{"formula": "ordered Cd0.5Hg0.5Te", "case": "film with its surfaces parallel to the (11-20) planes, about 7 Å thick ({110} on the underlying cubic axes), with Se for the outermost Te", "xc": "HSE06@PBE", "electron affinity χ [eV]": 4.58}
{"formula": "monoclinic NaOH", "sg": "P21/m", "case": "(010) surface, 6.7 Å film", "xc": "PBE", "electron affinity χ [eV]": 1.38}
{"formula": "GaAl4Sb5", "sg": "Imm2", "case": "(100) surface, 4.4 Å film", "xc": "r²SCAN", "electron affinity χ [eV]": 3.67}
{"formula": "MgZn2Te3", "sg": "P3m1", "case": "(11-20) surface, 4.4 Å film", "xc": "PBEsol", "electron affinity χ [eV]": 3.04}